compound; functional; stretched C-O bond length in the TS geometry (bond breaking) [Å]; modulus of the imaginary harmonic frequency of the transition structure on a rigid slab [1/cm]; q_Bader(ads) at the TS [e]; ZPE difference between transition state and initial state [eV]
CHC(O)CF(O)O(a) → CHC(O)CFO(a) + O(a) on the Cu(111) facet; rev-vdW-DF2; 1.86; 268; -1.66; -0.03
CH₃O(a) → CH₃(a) + O(a) on the Ru(0001) facet; rev-vdW-DF2; 1.88; 615; -0.60; -0.11
CHOH* fragmentation step giving CH* + OH* on an Mo(321) slab; rev-vdW-DF2; 1.71; 379; -0.93; -0.06
HCOOH* fragmentation step giving HCO* + OH* on an Rh(211) slab; rev-vdW-DF2; 1.98; 281; -0.54; -0.07